Computed values

formula, space group, system, theory, remark, ⁴⁵Sc HFC principal component A_ii (smallest by absolute value) [MHz], intermediate-magnitude principal value of the ⁴⁵Sc hyperfine tensor [MHz], ⁴⁵Sc A-tensor principal component of largest magnitude [MHz], ⁴⁵Sc contact hyperfine coupling due to core spin polarization [MHz]
wurtzite gallium mononitride, "P63mc, hexagonal", "Sc_Ga-Ca_Ga pair, charge +1, spin 1, about Cs symmetry, nucleus: Sc with 4 N at 2.02 to 2.08 Å, part of the defect, 4.84 Å from the atom with the most spin", HSE, transition-metal guests' couplings missed their lab check, -0.02, -0.19, -0.37, -0.03
monoclinic zirconium(IV) oxide, "P21/c, monoclinic", "Ta_Zr-Sc_Zr pair, charge -1, spin 1/2, about C1 symmetry, nucleus: Sc with 7 O at 2.07 to 2.36 Å, part of the defect, 3.27 Å from the atom with the most spin", HSE, transition-metal guests' couplings missed their lab check, 3.76, 4.29, 5.83, -0.16